Calculated properties

Q: What does r2SCAN give for Ti₄Pd₄Zn (I4/mmm, #139)?
A: The mean atomic volume is 15.3 Å3/atom.

Q: What does r2SCAN give for Hf2CuC (Cmcm)?
A: The mean atomic volume is 14.9 Å3/atom.

Q: What does r2SCAN give for Ba₆PdPt (P-31c, #163)?
A: The mean atomic volume is 50.1 Å3/atom.

Q: What does r2SCAN give for Sc₅Ni₄Al (P4/mmm, #123)?
A: The mean atomic volume is 16.4 Å3/atom.